DFT results

Compound; Symmetry; System; Functional; Remark; Result; experiment
Ge2SbBiSe5; -; 2D slab, two monolayers stacked with a 180° twist, selenium above deeper-lying selenium; DFT (LDA); doubtful; ionization potential (IP) 5.34 eV; -
AlCuCoV; P4mm; -; DFT (PBEsol); -; magnetic moment per atom 0.00 μB per atom; -
TaAgO3; R-3c; -; DFT (PBEsol); -; CBM effective mass 0.46 m_0; -
V2GaP; P63/mmc; -; DFT (LDA); -; calculated E_g 0.00 eV; -
Zn2Cd4Se3S3; Pm; m/n superlattice, m = 1, n = 1; PBE+D3(BJ); -; CBM effective mass 0.10 m_0; -
SiTe2; -; 2D slab, 2L, θ = 180°, Te atop Te; DFT (PBEsol); -; workfunction 4.83 eV; -
GeSe; -; 2D slab, bilayer, 180° twist, Ge above a hollow site; HSE06@PBE; doubtful; electron affinity 4.19 eV; -
Ni3N; P6_322; -; DFT (PBEsol); -; "a-axis length 4.549 angstrom; length of lattice vector c 4.243 angstrom; crystal density 8.303 g cm⁻³; average nearest-neighbor distance 1.859 angstrom; average bond length from Ni to its 2 closest atoms 1.859 angstrom"; "a = 4.622, c = 4.306 Å; Ni3N (hexagonal, P6322): density = 7.66 g/cm³"
Al2SbAs; P-4m2; m/n superlattice, m = 1, n = 1; DFT (PBE); -; E_f -0.29 eV/atom; -
HgAs2; I4_122; -; HSE03; -; calculated E_g 0.00 eV; -
SnPdNiAu; P3m1; -; DFT (PBEsol); -; average DOS within approximately ±0.4 eV of the Fermi level 0.512 states/eV per atom; -
chalcopyrite AlAgSe2; -; -; DFT (PBEsol); -; "a-axis length 5.908 angstrom; length of lattice vector c 11.04 angstrom; crystal density 5.049 g cm⁻³; average nearest-neighbor distance 2.455 angstrom; average bond length from Se to its 4 closest atoms 2.507 angstrom"; a = 5.968, c = 10.77 Å (chalcopyrite, 298 K), density = 5.07 g/cm³ (chalcopyrite, X-ray)
GeC; -; 2D slab, bilayer, 180° twist, C on top of Ge; SCAN; -; electron affinity 3.03 eV; -
TaS2; -; 2D slab, bilayer, parallel stacking, S over S; optB88-vdW; -; "average DOS within approximately ±0.2 eV of the Fermi level 0.802 states/eV per atom; adhesion energy between the two layers 0.353 J/m2"; -
AuNaRb2O; P4/mmm; -; SevenNet-l3i5 (machine-learned potential); -; "c44 11.79 GPa; highest Γ-point phonon frequency of the simulation cell 367.7 cm-1; Poisson's ratio (Voigt–Reuss–Hill average) 0.226; longitudinal wave speed c_L in a polycrystal 2.698 km/s; S-wave velocity of the polycrystalline material 1.605 km/s; Debye temperature (elastic) 170.4 K"; -
BiSbSe2Te; -; sheet, two layers, turned 180°, Se over Te; PBEsol+D3; -; ionization potential (IP) 5.35 eV; -